Calculated properties

compound & symmetry & case & theory & remark & result \\
\hline
MoHfTe4 & P-6m2 & - & rev-vdW-DF2 & - & DOS within ~0.2 eV of E$_{F}$ 0.302 states/eV per atom \\
Na$_{2}$H$_{2}$OS & Pm & - & SevenNet-l3i5 (machine-learned potential) & doubtful: it relaxed to a cell whose proportions differ from the given one's by over 8% & heat of formation -0.96 eV/atom \\
AlGa3N4 & P3m1 & - & r²SCAN & without LO-TO splitting & top zone-centre optical mode 779 1/cm \\
Lu6ZnInC2 & P4/mmm & +1.5% shear strain between [001] and [110] & PET-OMat-S (machine-learned potential) & - & E(ε) − E(0) 0.872 meV/atom; shear stress component 0.879 GPa \\